| compound | symmetry | theory | result |
|---|---|---|---|
| Zr2CoRhBi2 | Pm | r2SCAN | zirconium 4d occupation number per atom 3.0; normalized first moment of the occupied Zr 4d projected density of states about the VBM -2.03 eV; cobalt 3d occupation number per atom 8.1; normalized first moment of the occupied Co 3d projected density of states about the VBM -1.27 eV; rhodium 4d occupation number per atom 8.4; normalized first moment of the occupied Rh 4d projected density of states about the VBM -2.63 eV |
| C14H26N2O10 | P1 | r2SCAN+rVV10 | carbon 2p occupation number per atom 2.6; normalized first moment of the occupied C 2p projected density of states about the VBM -5.22 eV; hydrogen 1s occupation number per atom 0.6; normalized first moment of the occupied H 1s projected density of states about the VBM -5.50 eV; oxygen 2p occupation number per atom 4.7; normalized first moment of the occupied O 2p projected density of states about the VBM -3.16 eV |
| C14H26N4 | P-1 | r2SCAN+rVV10 | carbon 2p occupation number per atom 2.9; normalized first moment of the occupied C 2p projected density of states about the VBM -6.15 eV; hydrogen 1s occupation number per atom 0.7; normalized first moment of the occupied H 1s projected density of states about the VBM -6.21 eV; nitrogen 2p occupation number per atom 3.1; normalized first moment of the occupied N 2p projected density of states about the VBM -5.13 eV |
| inverse Heusler Fe2CoGa | - | r2SCAN | gallium 4p occupation number per atom 2.8; Ga 4p-band center vs. EF (occupied states) -3.96 eV |
| MgPt8In2 | Immm | r2SCAN | platinum 5d occupation number per atom 9.0; Pt 5d-band center vs. EF (occupied states) -3.13 eV; indium 5s occupation number per atom 1.2; In 5s-band center vs. EF (occupied states) -6.27 eV; indium 5p occupation number per atom 2.1; In 5p-band center vs. EF (occupied states) -4.03 eV |
| Hf2TiRh | P4/mmm | r2SCAN | hafnium 5d occupation number per atom 3.0; Hf 5d-band center vs. EF (occupied states) -2.05 eV; titanium 3d occupation number per atom 2.9; Ti 3d-band center vs. EF (occupied states) -1.06 eV; rhodium 4d occupation number per atom 8.3; Rh 4d-band center vs. EF (occupied states) -3.12 eV |
| Gd3SbO7 | Cmcm | r2SCAN | antimony 5p occupation number per atom 1.1; normalized first moment of the occupied Sb 5p projected density of states about the VBM -4.70 eV; oxygen 2p occupation number per atom 4.9; normalized first moment of the occupied O 2p projected density of states about the VBM -2.18 eV |
| U6Co | I4/mcm | r2SCAN | uranium 6d occupation number per atom 2.6; U 6d-band center vs. EF (occupied states) -2.29 eV; uranium 5f occupation number per atom 3.0; U 5f-band center vs. EF (occupied states) -1.03 eV; cobalt 3d occupation number per atom 7.7; Co 3d-band center vs. EF (occupied states) -2.28 eV |
| La2Pd6Si3 | P-62m | r2SCAN | silicon 3p occupation number per atom 2.8; Si 3p-band center vs. EF (occupied states) -3.21 eV |
| Zr4BTe4 | C2/m | r2SCAN | zirconium 4d occupation number per atom 3.0; Zr 4d-band center vs. EF (occupied states) -2.47 eV; boron 2p occupation number per atom 2.6; B 2p-band center vs. EF (occupied states) -2.11 eV; tellurium 5s occupation number per atom 1.7; Te 5s-band center vs. EF (occupied states) -11.55 eV |
| K2AgPbBr5 | Cmc21 | r2SCAN+rVV10 | potassium 3p occupation number per atom 6.0; normalized first moment of the occupied K 3p projected density of states about the VBM -12.74 eV; silver 4d occupation number per atom 9.9; normalized first moment of the occupied Ag 4d projected density of states about the VBM -2.14 eV; lead 6s occupation number per atom 2.0; normalized first moment of the occupied Pb 6s projected density of states about the VBM -6.91 eV |
| YAgAu2Al2 | P-3m1 | r2SCAN | yttrium 4d occupation number per atom 2.1; Y 4d-band center vs. EF (occupied states) -2.49 eV; silver 4d occupation number per atom 9.8; Ag 4d-band center vs. EF (occupied states) -5.56 eV; gold 5d occupation number per atom 9.6; Au 5d-band center vs. EF (occupied states) -5.60 eV |
| Sr2Ni4Ga3Sn | P-4m2 | r2SCAN | nickel 3d occupation number per atom 9.0; Ni 3d-band center vs. EF (occupied states) -1.68 eV; gallium 4s occupation number per atom 1.4; Ga 4s-band center vs. EF (occupied states) -6.42 eV; gallium 4p occupation number per atom 2.5; Ga 4p-band center vs. EF (occupied states) -2.53 eV |
| Zr11Co4Ga9 | Cmmm | r2SCAN | zirconium 4d occupation number per atom 3.1; Zr 4d-band center vs. EF (occupied states) -2.25 eV; cobalt 3d occupation number per atom 7.9; Co 3d-band center vs. EF (occupied states) -2.07 eV; gallium 4s occupation number per atom 1.1; Ga 4s-band center vs. EF (occupied states) -7.00 eV |
| C7H12N4O5 | P21 | r2SCAN+rVV10 | nitrogen 2p occupation number per atom 3.2; normalized first moment of the occupied N 2p projected density of states about the VBM -4.89 eV |
| Ag2PdF4 | I4/mmm | r2SCAN | silver 4d occupation number per atom 10; normalized first moment of the occupied Ag 4d projected density of states about the VBM -1.04 eV; palladium 4d occupation number per atom 8.4; normalized first moment of the occupied Pd 4d projected density of states about the VBM -1.44 eV; fluorine 2p occupation number per atom 5.6; normalized first moment of the occupied F 2p projected density of states about the VBM -4.17 eV |